Calculated properties

1. triclinic K2BeS2O8 (space group P1): DFT-HSE06 net magnetic moment μ 0.00 μB per atom
2. tetragonal NbSrN2 (space group P4/nmm): DFT-r2SCAN net magnetic moment μ 0.00 μB per atom
3. tetragonal Hf2SrBaO6 (space group I-42m): r²SCAN+rVV10 net magnetic moment μ 0.00 μB per atom
4. NaScS2 (space group Fd-3m): DFT-r2SCAN net magnetic moment μ 0.00 μB per atom